DFT results

r²SCAN+rVV10 with HSE06 band edges run on cubic cobalt aluminide (100) contact on monoclinic Gd3BiO3(100) (remark: this method failed a lab check: a barrier's change between two metals on one substrate; 4f levels left out) finished: φ_Bn = 0.908 eV, φ_Bp = -0.287 eV
r²SCAN+rVV10 with HSE06 band edges run on cubic TiW(111) [bcc (111)] contact on rhombohedral Sr3P2O8(0001) (remark: this method failed a lab check: a barrier's change between two metals on one substrate) finished: φ_Bn = 2.53 eV, φ_Bp = 5.00 eV
r²SCAN+rVV10 with HSE06 band edges run on monolayer arsenene on W(110) (remark: the sheet didn't stay whole; this method failed a lab check: a barrier's change between two contacts, against spectra) finished: φ_Bn = 1.10 eV, φ_Bp = 1.01 eV
r²SCAN with HSE06 band edges run on scandium in contact with gallium phosphide (100) (remark: this method failed a lab check: a barrier's change between two contacts on one III–V crystal; this method failed a lab check: a barrier's change between two nitrides or other such compounds on Si or Ge) finished: φ_Bn = 0.745 eV, φ_Bp = 1.49 eV
r²SCAN+rVV10 with HSE06 band edges run on Fm-3m Au(111) on Pnma YF3(010) (remark: this method failed a lab check: a barrier's change between two metals on one substrate) finished: φ_Bn = 4.34 eV, φ_Bp = 5.98 eV
r²SCAN+rVV10 with HSE06 band edges run on yttrium fluoride (010)–sodium(110) interface finished: φ_Bn = 2.16 eV
r²SCAN+rVV10 with HSE06 band edges run on R-3m Ti5Al2C3(0001) on P63/mmc MoS2(0001) (remark: this method failed a lab check: a barrier's change between two metals on one substrate) finished: φ_Bn = 0.520 eV, φ_Bp = 0.926 eV
r²SCAN+rVV10 with HSE06 band edges run on hexagonal niobium diselenide (0001) contact on tetragonal bismuth oxyselenide (101) (remark: this method failed a lab check: a barrier's change between two metals on one substrate) finished: φ_Bn = 0.734 eV, φ_Bp = 0.214 eV
r²SCAN+rVV10 with HSE06 band edges run on cubic iridium(111) contact on rhombohedral AgScO2(0001), coincidence cell 3 (remark: this method failed a lab check: a barrier's change between two metals on one substrate) finished: φ_Bn = 2.91 eV, φ_Bp = 0.607 eV
r²SCAN+rVV10 with HSE06 band edges run on ZrSi2-type hafnium digermanide (010) contact on tetragonal tungsten trioxide (001) (remark: this method failed a lab check: a barrier's change between two metals on one substrate) finished: φ_Bn = -0.920 eV, φ_Bp = 2.58 eV
r²SCAN+rVV10 with HSE06 band edges run on Pm-3m ScPt(110) on F-43m YPtSb(110) (remark: this method failed a lab check: a barrier's change between two metals on one substrate) finished: φ_Bn = 0.748 eV, φ_Bp = -0.105 eV
r²SCAN+rVV10 with HSE06 band edges run on ZrSi2-type hafnium digermanide (010) contact on monoclinic bismuth vanadate (010) (remark: this method failed a lab check: a barrier's change between two metals on one substrate) finished: φ_Bn = 0.258 eV, φ_Bp = 2.88 eV
r²SCAN+rVV10 with HSE06 band edges run on calcium oxide (001)–iridium(111) interface finished: φ_Bn = 3.29 eV
r²SCAN+rVV10 with HSE06 band edges run on yttrium orthovanadate (110)–ruthenium(0001) interface finished: φ_Bn = 0.594 eV
r²SCAN+rVV10 with HSE06 band edges run on Cu3Au(111) on YOF(0001) (rhombohedral oxyfluoride structure) finished: φ_Bn = 3.75 eV
r²SCAN+rVV10 with HSE06 band edges run on sodium oxide (111)–nickel(111) interface finished: φ_Bn = 2.52 eV
r²SCAN+rVV10 with HSE06 band edges run on Fm-3m Ag(100) on Pa-3 ZnSe2(100) (remark: this method failed a lab check: a barrier's change between two metals on one substrate) finished: φ_Bn = 1.65 eV, φ_Bp = 0.00234 eV
r²SCAN+rVV10 with HSE06 band edges run on fcc gold(111) contact on trigonal CaCd2P2(0001) (remark: this method failed a lab check: a barrier's change between two metals on one substrate) finished: φ_Bn = 1.18 eV, φ_Bp = 0.438 eV
r²SCAN with HSE06 band edges run on manganese monosilicide in contact with aluminum antimonide (110) (remark: this method failed a lab check: a barrier's change between two contacts on one III–V crystal; this method failed a lab check: a barrier's change between two nitrides or other such compounds on Si or Ge) finished: φ_Bn = 0.894 eV, φ_Bp = 0.677 eV
r²SCAN+rVV10 with HSE06 band edges run on hexagonal niobium diselenide (0001) contact on columbite calcium metaniobate (100) (remark: this method failed a lab check: a barrier's change between two metals on one substrate) finished: φ_Bn = 4.47 eV, φ_Bp = 0.817 eV
r²SCAN+rVV10 with HSE06 band edges run on P4/mmm FePt(101) on P42/mnm CoF2(101) (remark: this method failed a lab check: a barrier's change between two metals on one substrate) finished: φ_Bn = 2.83 eV, φ_Bp = 2.14 eV
r²SCAN+rVV10 with HSE06 band edges run on antimony(0001)/monolayer α-In2Se3 (tetrahedral indium down) (remark: this method failed a lab check: a barrier's change between two contacts, against spectra) finished: φ_Bn = 0.205 eV, φ_Bp = 1.33 eV
r²SCAN+rVV10 with HSE06 band edges run on rock-salt terbium monotelluride (100) contact on cubic lutetium titanate (100) (remark: this method failed a lab check: a barrier's change between two metals on one substrate; 4f levels left out) finished: φ_Bn = 0.444 eV, φ_Bp = 3.83 eV
r²SCAN+rVV10 with HSE06 band edges run on rhodium(100)/monolayer tungsten disulfide (remark: this method failed a lab check: a barrier's change between two contacts, against spectra) finished: φ_Bn = 0.969 eV, φ_Bp = 1.10 eV